Simulation summary

revPBE predicts that Hf2ZrCN2 in I4/mmm has a DOS within ~0.2 eV of EF of 0.252 states/eV per atom.
WC predicts that rhombohedral NaAgClBr in #160 has a cell volume per atom of 22.9 Å3/atom.
DFT (PBE) predicts that CoNiSi in F-43m has a cell volume per atom of 12.9 Å3/atom.
PBE+D3 gives AgBSe2 in Cm (at 5 GPa) a DOS within ~0.2 eV of EF of 0.353 states/eV per atom and a mean magnitude of the group velocity on the Fermi surface of 4.040 10⁵ m/s.
rev-vdW-DF2 gives Ba2CoB6O12 in R-3 (remark: doubtful: it includes the strain energy of another functional's geometry) an E_form of -2.58 eV/atom.
DFT (PBEsol) gives rhombohedral Ru₄Ge₃Sn in #146 ((0001) in-plane biaxial strain of +1.6%) an E_strain of 7.591 meV per atom and an average in-plane normal stress (+ tensile, − compressive) of 5.378 GPa.
DFT (PBEsol) gives WHfC2 in P-6m2 (remark: doubtful: it includes the strain energy of another functional's geometry) an E_form of -0.28 eV/atom.
DFT (PBEsol) predicts that YAl2N3 in Cmc21 has a unit cell dimension a of 10.12 Å, a lattice constant b of 5.747 Å, a unit-cell parameter c of 5.106 Å, a density of 4.134 g/cm^3, an average distance from each atom to its closest neighbor of 1.948 Å and a shortest center-to-vertex distance in the Y coordination polyhedron of 2.248 Å.
DFT (PBEsol) gives trigonal Zr₄Nb₂C₃N₃ in #164 (uniaxially strained by +3.6% along [11-20]) a cell volume per atom of 12.0 Å3/atom.
DFT-LDA predicts that MnCoNi2 in Pmmm (remark: doubtful: it includes the strain energy of another functional's geometry) has an E_form of 0.04 eV/atom.
PET-MAD-S 1.6 (machine-learned potential) gives hexagonal iridium nitride (Ir₂N) in #194 (remark: without LO-TO splitting) a highest-frequency Γ mode without LO–TO splitting of 239 cm-1.
DFT-LDA predicts that monoclinic GeSiN₂O in #8 ((001) in-plane biaxial strain of -1%) (remark: doubtful) has a mh* (harmonic average over directions) of 3.066 m₀.
DFT-LDA gives tetragonal tungsten vanadium nitride (W₄VN₅) in #87 a net magnetization of 0.20 μB per atom.
DFT (PBE) gives monoclinic SnSiGe₂ in #8 a unit cell dimension a of 15.51 Å, a lattice constant b of 4.162 Å, a unit-cell parameter c of 9.967 Å, a density of 4.700 g/cm^3, an average distance from each atom to its closest neighbor of 2.492 Å and an angle between the a and c axes of the conventional cell of 105.8 degrees.
Experiment gives unstrained LiTaO3 (trigonal, R3c) a density of 7.451 g/cm³ (293 K). DFT (PBEsol) predicts that LiTaO3 in Cmcm (-1% biaxial strain in the (100) plane) has a unit cell dimension a of 6.645 Å, a lattice constant b of 7.451 Å, a unit-cell parameter c of 5.579 Å, a density of 5.672 g/cm^3, an average distance from each atom to its closest neighbor of 1.893 Å and a shortest center-to-vertex distance in the Li coordination polyhedron of 1.930 Å.
DFT (PBEsol) gives Pt3NiGe2Si2 in Pm (-3% biaxial strain in the (001) plane) a longest Pt–neighbour distance in the first coordination sphere of 2.963 Å and a (001) out-of-plane strain of 3.608 %.
DFT (PBE) gives rhombohedral InB₃N₄ in #160 (under 3 GPa pressure) a theoretical bandgap energy of 0.00 eV.
rigid-ion Morse (force field) gives rhombohedral cobalt zinc oxide (CoZnO₂) in #166 (initial space group C2/m) a cell volume per atom of 9.3 Å3/atom.
DFT (PBEsol) predicts that rhombohedral chromium manganese telluride (CrMnTe₂) in #160 (remark: doubtful: it includes the strain energy of another functional's geometry) has an E_form of 0.25 eV/atom.
DFT (PBE) predicts that cubic cadmium nickel oxide (CdNi₃O₄) in #221 has a DOS within ~0.2 eV of EF of 0.222 states/eV per atom.
HSE06 hybrid DFT predicts that VSnSe4 in P-3m1 has a net magnetization of 0.17 μB per atom.
r2SCAN meta-GGA predicts that orthorhombic Ga₂BAsSb₂ in #44 has a cell volume per atom of 23.1 Å3/atom.
DFT (PBEsol) gives monoclinic niobium vanadium oxide (NbVO₅) in #8 ((001) in-plane biaxial strain of -0.8%) a longest Nb–neighbour distance in the first coordination sphere of 2.236 Å and a (001) out-of-plane strain of 0.801 %.
DFT (PBEsol) gives tetragonal barium scandium tantalum oxide (Ba₂ScTaO₆) in #123 an E_form of -3.27 eV/atom.
PET-OMat-S (machine-learned potential) predicts that Cr6BSnSi in P-6 has a lowest Γ-point phonon frequency excluding acoustic modes (imaginary reported as negative) of 27.33 cm-1.
DFT (PBE) gives Ni3Au2Cd3 in Pmmm (+2.25% shear strain between [100] and [001]) an average distance from each atom to its closest neighbor of 2.732 Å, a shortest center-to-vertex distance in the Ni coordination polyhedron of 2.693 Å and a longest Ni–neighbour distance in the first coordination sphere of 2.944 Å.
MACE-MPA-0 (machine-learned potential) gives Y2TlGaO6 in R3 an isotropic shear modulus μ (Hill approximation) of 48.15 GPa, a polycrystalline Young's modulus (Hill) of 129.3 GPa, an elastic stiffness coefficient c11 of 231.0 GPa, an elastic stiffness coefficient c12 of 123.4 GPa, an elastic stiffness coefficient c13 of 96.37 GPa and an elastic stiffness coefficient c33 of 168.6 GPa.
DFT (PBEsol) gives orthorhombic SnSiO₄ in #65 a unit cell dimension a of 6.278 Å, a lattice constant b of 6.436 Å, a unit-cell parameter c of 2.956 Å, a density of 5.861 g/cm^3 and an average distance from each atom to its closest neighbor of 1.844 Å.
DFT (PBEsol) gives HfMoSi in Pnma a cell volume per atom of 16.2 Å3/atom.
DFT-LDA predicts that GaB7N8 in Imm2 (at 1.5 GPa) has a mh* (harmonic average over directions) of 0.800 m₀.
DFT (PBE) predicts that a two-dimensional (2D) nanosheet of WNbS₃Se has a DOS within ~0.2 eV of EF of 0.523 states/eV per atom and an average in-plane Young's modulus of the sheet of 108.8 N/m.
Measurements on CdS (P63mc) find a band gap of 2.4 eV (bulk). PBE0 predicts that wurtzite cadmium sulfide in #186 has a theoretical bandgap energy of 2.73 eV.